Simulation summary

## AuCo2Hf2(100) (P4/mbm), 10.4 Å film
r2SCAN+rVV10 results
electron work function: 3.94 eV

## Ag5Se2S(100) (Imm2), 10.9 Å film
HSE06 results
remark: doubtful: the cells may differ in a second way, such as a distortion that only some of them made, so their differences needn't come from the stated change
electron work function: 5.66 eV

## Bi2NdLi3(10-10) (P-3m1), 4.0 Å film
r2SCAN results
electron work function: 3.38 eV

## SnPd5(100) (C2/m), 12.4 Å film
HSE12 results
electron work function: 4.65 eV

## Ru4MoHf5(101) (P4/mmm), 9.5 Å film
PBEsol results
electron work function: 3.83 eV

## Cu2NiRh(100) (I-4m2), 5.5 Å film
HSE06 results
remark: doubtful
electron work function: 4.34 eV

## TiNbCAs (P-3m1), (11-20) surface, 6.5 Å film
HSE06 results
electron work function: 4.25 eV

## ZnPdRhY(110) (F-43m), 6.8 Å film
optB86b-vdW results
electron work function: 3.81 eV